Simulation summary

Task: estimate the SevenNet-0 (machine-learned potential) result for rhombohedral NaAlSnPbO<sub>6</sub> in R3, no. 146.
Answer: bulk modulus 111 GPa

Q: What does MACE-MPA-0 (machine-learned potential) give for triclinic ordered CuAl<sub>0.75</sub>Ga<sub>0.25</sub>Se<sub>0.5</sub>Te<sub>1.5</sub> in P1, no. 1?
A: The bulk modulus is 48 GPa.

Q: What does PET-OMAD-S (machine-learned potential) give for Ag2CdSiS2Se2 in Fmm2?
A: The bulk modulus is 60 GPa.

Task: estimate the MACE-MPA-0 (machine-learned potential) result for orthorhombic hafnium germanate in P2<sub>1</sub>2<sub>1</sub>2, no. 18.
Answer: bulk modulus 185 GPa
In the lab, HfGeO4 (I41/a) shows a bulk modulus of 242 GPa.

Task: estimate the DFT-PBEsol result for BaMgGe in Pnma.
Answer: bulk modulus 37 GPa

Task: estimate the DFT-PBEsol result for monoclinic Ag<sub>2</sub>SnTe<sub>3</sub> in Cc, no. 9.
Answer: bulk modulus 44 GPa

Task: estimate the SevenNet-l3i5 (machine-learned potential) result for monoclinic ordered Zr<sub>0.5</sub>Ti<sub>0.5</sub>MoC<sub>2</sub> in C2/m, no. 12.
Answer: bulk modulus 261 GPa

Q: What does DFT-PBEsol give for orthorhombic W<sub>3</sub>Ta<sub>3</sub>Al<sub>2</sub> in Pmm2, no. 25?
A: The bulk modulus is 226 GPa.

Q: What does PET-OMat-S (machine-learned potential) give for monoclinic Eu<sub>5</sub>Pd<sub>2</sub> in C2/c, no. 15?
A: The bulk modulus is 28 GPa.

Q: What does PET-MAD-S 1.6 (machine-learned potential) give for orthorhombic ordered Mg<sub>3</sub>PdAl<sub>0.5</sub>Ga<sub>0.5</sub> in Pmm2, no. 25?
A: The bulk modulus is 63 GPa.

Task: estimate the DFT-PBEsol result for tetragonal MgTaRh<sub>2</sub> in I4/mmm, no. 139.
Answer: bulk modulus 206 GPa

Q: What does HSE06+D3(BJ) give for Sr3CaS2Cl4 in Pm?
A: The bulk modulus is 28 GPa.

Q: What does DFT-PBEsol give for tetragonal Mg<sub>3</sub>RhCu<sub>2</sub> in P4/mmm, no. 123?
A: The bulk modulus is 89 GPa.

Q: What does DFT-PBEsol give for rhombohedral Ti<sub>2</sub>SnN in R3m, no. 160?
A: The bulk modulus is 158 GPa.

Q: What does DFT-PBEsol give for tetragonal Ti<sub>2</sub>Mo<sub>2</sub>Rh in I4/mmm, no. 139?
A: The bulk modulus is 218 GPa.

Q: What does DFT-PBEsol give for Cu2SiSe3 in Cmc21?
A: The bulk modulus is 75 GPa.

Task: estimate the PET-OMAD-S (machine-learned potential) result for monoclinic ordered CaY<sub>2</sub>Hf<sub>0.5</sub>Ti<sub>0.5</sub>P<sub>4</sub> in C2/m, no. 12.
Answer: bulk modulus 86 GPa

Task: estimate the DFT-PBEsol result for monoclinic Ca<sub>4</sub>CuNi<sub>3</sub>Si<sub>8</sub> in C2/m, no. 12.
Answer: bulk modulus 87 GPa

Q: What does DFT-PBEsol give for RuRh5Al6 in Immm?
A: The bulk modulus is 215 GPa.

Task: estimate the MACE-MPA-0 (machine-learned potential) result for orthorhombic Mg<sub>5</sub>In<sub>6</sub>Ga in Immm, no. 71.
Answer: bulk modulus 39 GPa

Task: estimate the PET-MAD-S 1.6 (machine-learned potential) result for orthorhombic Fr<sub>3</sub>CsCuBr<sub>3</sub> in Amm2, no. 38.
Answer: bulk modulus 10 GPa

Task: estimate the DFT-PBEsol result for Hf2Pt2GaBi in I-42d.
Answer: bulk modulus 143 GPa

Task: estimate the DFT-PBEsol result for cubic Ti<sub>4</sub>N in Pm-3m, no. 221.
Answer: bulk modulus 171 GPa

Q: What does DFT-r2SCAN give for rhombohedral Zr<sub>2</sub>GaN in R-3m, no. 166?
A: The bulk modulus is 152 GPa.

Task: estimate the rVV10 result for triclinic MnAs<sub>2</sub>F<sub>12</sub> in P-1, no. 2.
Answer: bulk modulus 21 GPa

Q: What does rVV10 give for InSe2 in C2/m?
A: The bulk modulus is 34 GPa.

Task: estimate the DFT-PBEsol result for monoclinic Y<sub>3</sub>Sc<sub>3</sub>P<sub>2</sub>As<sub>3</sub>Sb in Cm, no. 8.
Answer: bulk modulus 85 GPa

Task: estimate the PET-OMat-S (machine-learned potential) result for trigonal LaScNi<sub>2</sub>Ga<sub>2</sub> in P-3m1, no. 164.
Answer: bulk modulus 86 GPa

Task: estimate the DFT (LDA) result for cubic VIrAl<sub>2</sub> in Fm-3m, no. 225.
Answer: bulk modulus 197 GPa

Q: What does DFT-PBEsol give for Pd3Te4 in C2/m?
A: The bulk modulus is 90 GPa.

Q: What does optB88-vdW give for ilmenite LN?
A: The bulk modulus is 84 GPa.
In experiments on LiNbO3 (trigonal, R3c), the bulk modulus is 114.9 GPa (single crystal, 293 K, Hill average of single-crystal constants, adiabatic, resonance).

Q: What does SevenNet-0 (machine-learned potential) give for Ce4Cu4O4Te3S in I4mm?
A: The bulk modulus is 70 GPa.